DFT results

| Compound | Symmetry | Functional | Electron-phonon coupling λ in r2SCAN |
|---|---|---|---|
| tantalum telluride Ta2Te | P4/nmm, no. 129 | linear response in r2SCAN | 1.28 |
| Ti4ZnGa5 intermetallic | P4/m, no. 83 | linear response in r2SCAN | 0.26 |
| TiZn2In | P4/mmm | linear response in r2SCAN | 0.20 |
| Pd3B | Pnma | linear response in r2SCAN | 0.28 |
| Ir3Si2 | P-3m1 | linear response in r2SCAN | 0.17 |
| C16 Zr2Ni | I4/mcm | linear response in r2SCAN | 0.77 |
| hafnium tantalum carbide HfTaC2 | R-3m, no. 166 | linear response in r2SCAN | 0.58 |